Calculated properties

| Compound | Space group | Method | Remark | Result |
|---|---|---|---|---|
| Bi2O2Se | I4/mmm | HSE06 + spin-orbit coupling | - | intrinsic carrier concentration at 600 K 2e+16 cm^-3; intrinsic carrier concentration at 900 K 5.6e+17 cm^-3 |
| orthorhombic Ag5PO4F2 | #38 | r²SCAN + spin-orbit coupling | The undoped crystal's own electrons and holes change the coefficient by 10 μV/K or more up to 10¹⁸ per cm³ at 300 K, up to 10¹⁹ at 600 K and up to 10²⁰ at 900 K, and the second set's often at heavier doping and lower temperature too. Those values, of which some even have their sign reversed, hang on the gap, and on giving electrons and holes the same relaxation time. r2SCAN usually makes a gap too narrow. HSE06 gives these bands a gap of 1.47 eV | intrinsic carrier concentration at 300 K 4.2e+16 cm^-3; intrinsic carrier concentration at 600 K 3.5e+18 cm^-3; intrinsic carrier concentration at 900 K 1.9e+19 cm^-3 |
| SrBiS2F | P4/nmm | r²SCAN + spin-orbit coupling | The undoped crystal's own electrons and holes change the coefficient by 10 μV/K or more up to 10¹⁸ per cm³ at 600 K and up to 10¹⁹ at 900 K, and the second set's often at heavier doping and lower temperature too. Those values, of which some even have their sign reversed, hang on the gap, and on giving electrons and holes the same relaxation time. r2SCAN usually makes a gap too narrow. HSE06 gives these bands a gap of 0.70 eV | intrinsic carrier concentration at 300 K 2.3e+15 cm^-3; intrinsic carrier concentration at 600 K 6.7e+17 cm^-3; intrinsic carrier concentration at 900 K 5.5e+18 cm^-3 |
| cubic SnAuHo | #216 | HSE06 | - | intrinsic carrier concentration at 300 K 5.5e+17 cm^-3; intrinsic carrier concentration at 600 K 1.1e+19 cm^-3; intrinsic carrier concentration at 900 K 3.6e+19 cm^-3 |